When the exit-channel complex of the gas-phase VCl4 + SiH3 → VCl3 + SiH3Cl abstraction (triplet spin state) is calculated with r2SCAN-D4//ωB97X-D3(BJ) (remark: not checked against measurements), the enthalpy change from the free reactants at 298 K is -183.2 kJ mol⁻¹.

We ran r2SCAN-D4//ωB97X-D3(BJ) on the reactant-complex minimum on the gas-phase potential energy surface for Si(CH3)3(OCH3) + Si(OH)(CH3)(OSiH3)2 → Si(CH3)(OSiH3)2(OSi(CH3)3) + CH3OH (singlet; second reactant: a molecular model of a silanol beside a methyl; surface modeled: a low-k organosilicate) (remark: not checked against measurements) and found that its enthalpy change from the free reactants at 298 K is -39.4 kJ mol⁻¹.

We ran PW6B95-D3(BJ)//ωB97X-D3(BJ) on an intermediate in the gas-phase ligand-exchange reaction WO2Cl2 + AlI3 → WO2ClI + AlClI2 (total spin 0, having both the existing and the new bonds) (remark: not checked against measurements) and found that its enthalpy change from the free reactants at 298 K is -51.6 kJ mol⁻¹.

We ran PW6B95-D3(BJ)//ωB97X-D3(BJ) on the reactant complex of the gas-phase ligand exchange Rh(C2H4)2(acac) + BH3 → RhH(C2H4)2 + BH2OC(CH3)(CHC(CH3)(O)) (singlet; acac: acetylacetonate) (remark: not checked against measurements) and found that its enthalpy change from the free reactants at 298 K is -67.4 kJ mol⁻¹.

We ran r2SCAN-D4//ωB97X-D3(BJ) on the product adduct in the gas-phase ligand-exchange reaction of ZrF4 with AlI3 to give ZrF3I and AlFI2 (singlet spin state) (remark: not checked against measurements) and found that its enthalpy change from the free reactants at 298 K is -137.2 kJ mol⁻¹.

When the pre-reactive complex for the protonolysis reaction RhCl(CO)2 + CH3OH → Rh(CH3O)(CO)2 + HCl in the gas phase (singlet spin state) is calculated with PW6B95-D3(BJ)//ωB97X-D3(BJ) (remark: not checked against measurements), the enthalpy change from the free reactants at 298 K is -110.7 kJ mol⁻¹.

When an intermediate in the gas-phase ligand-exchange reaction WOF4 + AlH(CH3)2 → WH(O)F3 + Al(CH3)2F (total spin 0, having both the existing and the new bonds) is calculated with PBE0-D3(BJ)//ωB97X-D3(BJ) (ωB97X-V for some structures) (remark: not checked against measurements), the enthalpy change from the free reactants at 298 K is -137.1 kJ mol⁻¹.

When an intermediate of the gas-phase ligand exchange RuCl2(CO)3 + BH3 → RuHCl(CO)3 + BH2Cl (singlet, with both the old and the new bonds) is calculated with r2SCAN-D4//ωB97X-D3(BJ) (remark: not checked against measurements), the enthalpy change from the free reactants at 298 K is -168.2 kJ mol⁻¹.

When the product complex of the gas-phase ligand exchange NbF5 + Al(C2H5)3 → Nb(C2H5)F4 + Al(C2H5)2F (singlet) is calculated with r2SCAN-D4//ωB97X-D3(BJ) (remark: not checked against measurements), the enthalpy change from the free reactants at 298 K is -174.2 kJ mol⁻¹.

We ran PBE0-D3(BJ)//ωB97X-D3(BJ) on the product complex (PC) for the silylation RuCl2(CO)3(g) + Si2H6(g) → Ru(SiH3)Cl(CO)3(g) + SiH3Cl(g) (singlet spin state) (remark: not checked against measurements) and found that its enthalpy change from the free reactants at 298 K is -151.8 kJ mol⁻¹.

When the product adduct in the gas-phase ligand-exchange reaction of InCl3 with Al(C2H5)3 to give In(C2H5)Cl2 and Al(C2H5)2Cl (singlet spin state) is calculated with PBE0-D3(BJ)//ωB97X-D3(BJ) (remark: not checked against measurements), the enthalpy change from the free reactants at 298 K is -209.7 kJ mol⁻¹.

When the pre-reaction complex of the gas-phase reaction CH3CH2OH + Si(OH)(OSiH3)3 → H2O + Si(OSiH3)3(OCH2CH3) (singlet; second reactant: a molecular model of a lone silanol; surface modeled: silica) is calculated with ωB97M-V//ωB97X-D3(BJ) (remark: not checked against measurements), the enthalpy change from the free reactants at 298 K is -35.6 kJ mol⁻¹.

We ran ωB97M-V//ωB97X-D3(BJ) (ωB97X-V for some structures) on the initial complex formed between Ru(C6H6) and NH3 in the gas phase before the oxidative-addition step that yields RuH(C6H6)(NH2) (triplet spin state) (remark: not checked against measurements) and found that its enthalpy change from the free reactants at 298 K is -91.1 kJ mol⁻¹.

We ran PW6B95-D3(BJ)//ωB97X-D3(BJ) on the reactant complex of the gas-phase reaction MoCl5 + Si(OCH3)(OSiH3)3 → Mo(OSi(OSiH3)3)Cl4 + CH3Cl (doublet; second reactant: a molecular model of a methoxy group; surface modeled: silica) (remark: not checked against measurements) and found that its enthalpy change from the free reactants at 298 K is -73.4 kJ mol⁻¹.

We ran r2SCAN-D4//ωB97X-D3(BJ) on the reactant complex of the gas-phase oxidative addition Ir(C2H4)Cp + HCl → IrH(C2H4)CpCl (singlet) (remark: not checked against measurements) and found that its enthalpy change from the free reactants at 298 K is -48.8 kJ mol⁻¹.

We ran PW6B95-D3(BJ)//ωB97X-D3(BJ) on the reactant complex of the gas-phase ligand exchange MoH2Cp2 + AlH3 → MoH3Cp + AlH2Cp (singlet spin state) (remark: not checked against measurements) and found that its enthalpy change from the free reactants at 298 K is -101.1 kJ mol⁻¹.